Computed values

formula & symmetry & theory & result \\
\hline
Zn$_2$Ge$_3$O$_8$ & C2/m & r2SCAN meta-GGA & distance to the next valence band 0.53 eV \\
V$_3$W$_3$Sn$_2$ & R32 & r2SCAN meta-GGA & electrons per atom (filled shells, V 3d) 4.0; band centre from the Fermi level (filled shells, V 3d) -1.88 eV; electrons per atom (filled shells, W 5d) 5.1; band centre from the Fermi level (filled shells, W 5d) -2.62 eV; electrons per atom (filled shells, Sn 5s) 1.2; band centre from the Fermi level (filled shells, Sn 5s) -9.10 eV \\
Sr2AgZn3 & Imm2 & r2SCAN meta-GGA & mean Bader basin volume (Sr) 20.8 Å³; mean Bader basin volume (Ag) 31.2 Å³; mean Bader basin volume (Zn) 26.7 Å³ \\
CaSnO3 & Imma & r2SCAN meta-GGA & hole mass (along c) 1.1 m_e; hole mass (along a) 2.6 m_e; hole mass (along b) 8.8 m_e \\